Computed values

| Crystal | System | Functional | Remark | Result |
|---|---|---|---|---|
| gas-phase reaction MoCl4(thf)2 + H2 → MoHCl3(thf)2 + HCl | thf: tetrahydrofuran | transition-state theory on ωB97M-V//PBE0-D3(BJ) | not checked against measurements; oxidative addition wasn't searched | lg(k′/s⁻¹) at 200 °C and 100 Pa coreactant partial pressure, pseudo-first-order -10.2; lg(k′/s⁻¹) at 300 °C and 100 Pa coreactant partial pressure, pseudo-first-order -7.7; lg(k′/s⁻¹) at 400 °C and 100 Pa coreactant partial pressure, pseudo-first-order -5.9 |
| amorphous SiO2 with 4.1 OH/nm² | bis(ethylcyclopentadienyl)ruthenium adsorbed on a full inhibitor layer of butanoic acid (bound by nPrCOOH + OH* → C4H7O2* + H2O; 3.4 per nm²), surface cell area 1.45 nm² | optB88-vdW//r²SCAN+rVV10 | not checked against measurements; one patch of a glass that a learned potential made; the slab has a lower form | energy of molecular adsorption, with negative values meaning bound -1.17 eV |